Simulation summary

* Mg2Sc2Ti (I4/mmm), shear strain of +1.5% between the [001] and [110] directions: BLYP density of states within about 0.2 eV of the Fermi level 0.886 states/eV per atom
* CoRu5Sn6 (C2/m): PBEsol formation energy -0.03 eV per atom
* Zn4Sn3SiAs8 (C2): r²SCAN density 5.301 g/cm³, mean distance to the nearest neighbour 2.439 Å, lattice constant a 8.200 Å, lattice constant b 11.59 Å, lattice constant c 8.209 Å, β of the conventional cell 90.11 °
* Tl2TeO4 (I4/mmm): r²SCAN (remark: without LO-TO splitting) highest zone-center phonon 729 cm⁻¹
* VSn3S2Se6 (P3m1): rev-vdW-DF2 calculated band gap 0.00 eV
* Au3Ga2 (P-3m1): PBEsol volume 18.3 Å³ per atom
* UBC (Cmcm): PBEsol lowest optical phonon at the zone centre (negative if imaginary) 129.8 cm⁻¹
* C3H3N7S3 (P-1): r2SCAN+D3(BJ) density 1.790 g/cm³, mean distance to the nearest neighbour 1.298 Å, lattice constant a 5.113 Å, lattice constant b 9.353 Å, lattice constant c 10.05 Å, mean distance from the S site to its first shell of neighbours 1.705 Å